Simulation summary

wurtzite AlN, Re incorporated on the Al sublattice (Re_Al), charge -1, spin 5/2, about C3v symmetry, nucleus: Al with 4 N at 1.85 to 1.90 Å, 3.02 Å from the atom with the most spin, mean of 9 alike
functional: PBEsol on HSE06 geometries
remark: the isotropic part lacks core polarization
isotropic hyperfine parameter a for ²⁷Al: 4.76 MHz
²⁷Al anisotropic hyperfine constant b (A∥ = a + 2b): -0.45 MHz

sapphire (Al2O3), Tc incorporated on the Al sublattice (Tc_Al), charge +2, spin 1, about C1 symmetry, nucleus: Al with 6 O at 1.84 to 1.96 Å, 3.32 Å from the atom with the most spin
functional: DD-PBE0 on HSE06 geometries
remark: the isotropic part lacks core polarization
isotropic hyperfine parameter a for ²⁷Al: 6.47 MHz
²⁷Al anisotropic hyperfine constant b (A∥ = a + 2b): 1.05 MHz